Calculations on BaS4Sn3 (space group No. 6) with r²SCAN yield an a of 4.561 Å, a lattice constant b of 4.094 Å and a c lattice constant of 11.60 Å. Calculations on AsPt8S12Se11Zr4 (space group No. 156) with r2SCAN+D3(BJ) yield an a of 7.350 Å and a c lattice constant of 16.06 Å. With HSE, we obtain for ClH3K4 (space group No. 65) an a of 8.356 Å, a lattice constant b of 11.81 Å and a c lattice constant of 4.166 Å. Calculations on sulfur-site selenium (SeS) (site 4 of 4) in PbS2Zn (space group No. 156) (1 in 16) with r2SCAN+D3(BJ) yield an a of 3.868 Å, a c lattice constant of 15.24 Å, an average bond length at the dopant site (3 nearest neighbors) of 2.744 Å and a volume change per atom of 0.446 %.